Compound, Space group, System, Functional, Result
BaNiPF, P4/nmm, biaxially strained by -1.6% in the (001) plane, PET-MAD-S 1.6 (machine-learned potential), "energy relative to the unstrained cell 3.249 meV/atom; mean in-plane stress, positive in tension -1.769 GPa"
NaLaHf2O6, R3, -, WC, formation energy -3.41 eV/atom